DFT (r2SCAN) run on YHf5N4 (C2/m), neutral N vacancy, N-rich finished: formation energy = 4.16 eV
DFT (r2SCAN) run on Ho2HfPt9 (P4/mmm), neutral Ho vacancy, Ho-rich finished: formation energy = 6.02 eV
r2SCAN+rVV10 run on Mg3ZnTe4 (P-43m, No. 215), neutral Va_Te, Te-rich finished: formation energy = 3.75 eV
DFT (r2SCAN) run on ferroelectric LiNbO3, neutral Va_Nb, Nb-rich finished: formation energy = 13.81 eV
DFT (r2SCAN) run on Hf4AlC3 (P63/mmc, No. 194), neutral Va_Al, Al-rich finished: formation energy = 2.95 eV
DFT (r2SCAN) run on RaIr2O6 (P-31m, No. 162), neutral Va_O, O-rich finished: formation energy = 2.96 eV
DFT (r2SCAN) run on ZnGaAsS (R3m, No. 160), neutral Va_Zn, Zn-rich finished: formation energy = 2.82 eV
r2SCAN+rVV10 run on BaY2Se3 (P-3m1, No. 164), neutral Va_Se, Se-rich finished: formation energy = 4.59 eV
r2SCAN+U run on Ni2SiO4 olivine, neutral Va_O, O-rich finished: formation energy = 5.64 eV
r2SCAN+U run on La2FeGaO6 (P21/c, No. 14), neutral Va_O, O-rich finished: formation energy = 4.89 eV
DFT (r2SCAN) run on YMoN3 (C2/c, No. 15), neutral Va_N, N-rich finished: formation energy = 2.65 eV
DFT (r2SCAN) run on Sc4In3Al (P4/mmm, No. 123), neutral Va_In, In-rich finished: formation energy = 2.20 eV